Calculations on tetragonal W₃B₂ (P4/mbm, no. 127) with DFT-PBE yield a net magnetic moment of 0.0 μB per atom.
Calculations on EuPdIn2 (Cmcm) with r2SCAN+U yield an energy of the trivalent state above the divalent one of 0.85 eV per ion and a shrinkage in volume from the divalent to the trivalent state of 6.1 %.